- CuZnAs (P6_3mc): r²SCAN near-Fermi-level density of states (DOS, window half-width ≈ 0.2 eV) 0.054 states/eV per atom
- HfV2C (Cmmm): r²SCAN mass density 8.948 g/cm^3, ⟨d_NN⟩ 2.082 Å, lattice parameter a 4.580 Å, b-axis length 8.045 Å, c 2.945 Å, mean bond length between the V site and its 2 nearest neighbours 2.013 Å
- SrCa4CdS6 (C2/m): HSE mass density 3.270 g/cm^3, ⟨d_NN⟩ 2.798 Å, lattice parameter a 6.979 Å, b-axis length 12.20 Å, c 6.972 Å, β (conventional cell) 109.0 deg
- WN2 (P-6m2): HSE calculated minimum direct energy gap 1.996 eV
- Cu7Ga (Fm-3m): vdW-DF (remark: doubtful: the k-mesh, or the interpolation on it, may be too coarse) near-Fermi-level density of states (DOS, window half-width ≈ 0.2 eV) 0.248 states/eV per atom
- Ta3As (Pm-3n): MACE-MPA-0 (machine-learned potential) (remark: without LO-TO splitting) highest-frequency Γ mode without LO–TO splitting 195 1/cm
- Sn2PbSi (I-42d), uniaxial strain ∥ [110]: +2%: GGA-PBEsol minimum optical phonon frequency ω_min at the Γ point (imaginary modes negative) 29.13 1/cm
- CdInGaSe2Te2 (C2): PET-MAD-S 1.6 (machine-learned potential) volume per atom 31.3 Å^3/atom
- Sr2SeH2 (I4/mmm): HSE calculated band gap 3.10 eV
- Zr2AgAl (I4/mmm): r²SCAN basal-plane resistivity due to electron-phonon scattering at 300 K 24.33 micro-ohm cm, c-axis resistivity due to electron-phonon scattering at 300 K 42.12 micro-ohm cm, electron-phonon mass enhancement parameter λ 0.502, average distance an electron travels between collisions at 300 K 4.392 nm
- Ga2Al3S8 (C2/m): r²SCAN volume per atom 18.7 Å^3/atom
- Pt2NiAl3 (R3m): r²SCAN (remark: without LO-TO splitting) highest-frequency Γ mode without LO–TO splitting 323 1/cm
- Sn2TaSe4Te2 (C2/m), biaxially strained by -1% in the (001) plane: r2SCAN+D3(BJ) near-Fermi-level density of states (DOS, window half-width ≈ 0.2 eV) 0.317 states/eV per atom
- AuAlSe2 (P2/c): HSE maximum zone-centre phonon frequency ω_max of the modelled cell 378.5 1/cm
- CaCd2ZnTe4 (R3m): DFT-LDA minimum optical phonon frequency ω_min at the Γ point (imaginary modes negative) 10.72 1/cm
- TaCuAl2 (P4/mmm): MS1 near-Fermi-level density of states (DOS, window half-width ≈ 0.2 eV) 0.261 states/eV per atom, average v_F 6.513 10⁵ m/s
- La2YCu3O6 (C2/m): HSE volume per atom 17.1 Å^3/atom
- BaSrTe2 (P4/mmm): r²SCAN volume per atom 41.1 Å^3/atom
- Ag4Au2TaNbS8 (P-4m2), biaxially strained by -1% in the (001) plane: TASK calculated band gap 2.00 eV
- Cu2HgGeS3Te (Cm): r2SCAN+D3(BJ) volume per atom 21.5 Å^3/atom
- Mg2SnSiN4 (I-42m), uniaxial strain ∥ [100]: -4.5%: HSE06+BSE refractive index n at 589 nm with electron-hole interaction 2.322
- rhombohedral BiFeO3 (R3c), -1.5% uniaxial strain along [0001]: PBEsol+DMFT maximum long-time d-shell magnetic moment in the paramagnetic phase 4.683 μ_B, largest instantaneous d-shell magnetic moment 4.712 μ_B
- CsNaCdO2 (C2/m): GGA-PBEsol polycrystalline shear wave velocity 1.854 km/s, θ_D^el 232.6 K
- NaRbTe (P-62m): GGA-PBEsol volume per atom 39.3 Å^3/atom